Simulation summary

r²SCAN gives Np₂Pt₂In intermetallic (P4/mbm) an electrons per atom (filled shells, In 5s) of 1.1, a band centre from the Fermi level (filled shells, In 5s) of -5.62 eV, an electrons per atom (filled shells, In 5p) of 1.9 and a band centre from the Fermi level (filled shells, In 5p) of -2.47 eV.
r²SCAN gives V₃MnGa intermetallic (C2/m) an electrons per atom (filled shells, Ga 4p) of 2.7 and a band centre from the Fermi level (filled shells, Ga 4p) of -3.10 eV.
r²SCAN gives Zr2Ti3Ir (R-3m) an electrons per atom (filled shells, Zr 4d) of 3.2, a band centre from the Fermi level (filled shells, Zr 4d) of -1.25 eV, an electrons per atom (filled shells, Ti 3d) of 2.9, a band centre from the Fermi level (filled shells, Ti 3d) of -1.36 eV, an electrons per atom (filled shells, Ir 5d) of 7.9 and a band centre from the Fermi level (filled shells, Ir 5d) of -3.38 eV.
r²SCAN gives yttrium scandium silver nitride (YSc₂AgN) (P4/mmm) an electrons per atom (filled shells, N 2p) of 4.2 and a band centre from the Fermi level (filled shells, N 2p) of -4.13 eV.
r2SCAN+rVV10 predicts that Cs₅CuO₂Se (P4/mmm) has an electrons per atom (filled shells, Cs 5p) of 5.9, a band centre from the valence band top (filled shells, Cs 5p) of -9.52 eV, an electrons per atom (filled shells, Cu 3d) of 9.5, a band centre from the valence band top (filled shells, Cu 3d) of -1.97 eV, an electrons per atom (filled shells, O 2p) of 5.4 and a band centre from the valence band top (filled shells, O 2p) of -2.27 eV.
r²SCAN gives strontium iridium gallium boride (Sr₂Ir₂Ga₂B) (C2/m) an electrons per atom (filled shells, B 2p) of 2.4 and a band centre from the Fermi level (filled shells, B 2p) of -3.29 eV.
r²SCAN gives Ti₄Ta₂Nb₅ intermetallic (P1̄) an electrons per atom (filled shells, Ti 3d) of 2.8, a band centre from the Fermi level (filled shells, Ti 3d) of -1.21 eV, an electrons per atom (filled shells, Ta 5d) of 4.1, a band centre from the Fermi level (filled shells, Ta 5d) of -1.67 eV, an electrons per atom (filled shells, Nb 4d) of 4.4 and a band centre from the Fermi level (filled shells, Nb 4d) of -1.62 eV.
r²SCAN predicts that FeGaAl intermetallic (I4mm) has an electrons per atom (filled shells, Al 3p) of 2.2 and a band centre from the Fermi level (filled shells, Al 3p) of -4.38 eV.
r²SCAN predicts that Pd₄CuZn₈ intermetallic (Pmm2) has an electrons per atom (filled shells, Pd 4d) of 9.6, a band centre from the Fermi level (filled shells, Pd 4d) of -3.37 eV, an electrons per atom (filled shells, Cu 3d) of 9.8, a band centre from the Fermi level (filled shells, Cu 3d) of -3.13 eV, an electrons per atom (filled shells, Zn 3d) of 10 and a band centre from the Fermi level (filled shells, Zn 3d) of -7.62 eV.
r²SCAN predicts that yttrium gallium carbide (Y₃GaC₃) (Pmma) has an electrons per atom (filled shells, Y 4d) of 1.9, a band centre from the Fermi level (filled shells, Y 4d) of -2.93 eV, an electrons per atom (filled shells, Ga 4s) of 1.1, a band centre from the Fermi level (filled shells, Ga 4s) of -6.24 eV, an electrons per atom (filled shells, Ga 4p) of 2.2 and a band centre from the Fermi level (filled shells, Ga 4p) of -2.37 eV.
r²SCAN gives calcium palladium copper arsenide (Ca₂PdCu₃As₄) (P4̄m2) an electrons per atom (filled shells, Pd 4d) of 9.4, a band centre from the Fermi level (filled shells, Pd 4d) of -3.26 eV, an electrons per atom (filled shells, Cu 3d) of 9.7, a band centre from the Fermi level (filled shells, Cu 3d) of -3.44 eV, an electrons per atom (filled shells, As 4s) of 1.8 and a band centre from the Fermi level (filled shells, As 4s) of -11.37 eV.
r²SCAN predicts that SrPdZnGa₂ intermetallic (I4̄m2) has an electrons per atom (filled shells, Ga 4p) of 2.7 and a band centre from the Fermi level (filled shells, Ga 4p) of -2.52 eV.